Computed values

Formula, Symmetry, Functional, Mean atomic volume [A^3/atom]
Ag4SrP2, R-3m, PET-OMat-S (machine-learned potential), 20
Ru₃MoSi₂, P4/mmm, HSE12s, 13